DFT results

CoCuSn4 (space group P4/mmm) | GGA-PBEsol | volume 20.3 Å³ per atom
chalcopyrite ZnSiAs2 (space group I-42d), at 2 GPa | r2SCAN+rVV10 | volume 20.7 Å³ per atom